compound	space group	case	theory	remark	result
alpha-quartz GeO2	P3121	Hf on Ge's site next to N on O's site	HSE06 hybrid DFT	the host may rearrange around Hf_Ge–N_O(+2)	spin magnetic moment in the +2 charge state 1 μB
EuNO₄	Aem2	-	HSE06 hybrid DFT	-	computed E_g (1L) 3.02 eV